Simulation summary

Ti<sub>2</sub>ZrSe<sub>5</sub>Te (P3m1, #156); DFT-LDA; N(E) within ~0.2 eV of E<sub>F</sub> 0.270 states/eV per atom
FePdS<sub>2</sub> (P-6m2, #187), at a pressure of 4 GPa; DFT (PBEsol); N(E) within ~0.2 eV of E<sub>F</sub> 0.848 states/eV per atom; average Fermi velocity 2.574 10⁵ m/s; spin polarisation near the Fermi level -22.93 %; largest atomic spin magnetic moment 0.803 μB; magneto-crystalline anisotropy energy (MAE) per volume (positive values favour an easy axis) -0.383 MJ/m³; orbital part of the moment on the most strongly magnetic element 0.045 μB
Ta<sub>4</sub>V<sub>5</sub> (I4/mmm, #139); DFT-LDA; N(E) within ~0.2 eV of E<sub>F</sub> 1.538 states/eV per atom
ScRh<sub>2</sub>CoB (P4/mmm, #123); PBEsol+SOC; N(E) within ~0.2 eV of E<sub>F</sub> 0.432 states/eV per atom; largest atomic spin magnetic moment 0.819 μB; magnitude of the largest atomic orbital magnetic moment 0.084 μB